At the PBE level, Bi2MnCrYb (P3m1) ((0001) plane strained biaxially by +2%) shows a lattice strain perpendicular to the (0001) planes of -1.954 %. According to r2SCAN, nickel(II) titanate (R3c) ((0001) plane strained biaxially by +2%) has a lattice strain perpendicular to the (0001) planes of -1.843 %.